Calculated properties

## rhombohedral Co6MnO8 [#166]
PBEsol results
remark: doubtful: it includes the strain energy of another functional's geometry
formation energy: -0.9 eV per atom

## hexagonal Ru2Co3Zn5 [#187]
SevenNet-0 (machine-learned potential) results
formation energy: 0.0 eV per atom

## trigonal HgMg2Se3 [#164]
PET-OMat-S (machine-learned potential) results
formation energy: -0.8 eV per atom

## orthorhombic Sr2ZrHfO6 [#25]
MACE-MPA-0 (machine-learned potential) results
formation energy: -3.4 eV per atom

## tetragonal Fe2Co3Ni3 [#99]
PBEsol results
formation energy: 0.0 eV per atom

## trigonal TaHf3Se2Te6 [#156]
vdW-DF2 results
remark: doubtful: it includes the strain energy of another functional's geometry
formation energy: -0.5 eV per atom

## FeCo2Mn [C2/m]
PET-OMat-S (machine-learned potential) results
formation energy: 0.0 eV per atom

## monoclinic HfRuV2S8 [#10]
r2SCAN results
remark: doubtful: it includes the strain energy of another functional's geometry
formation energy: -0.9 eV per atom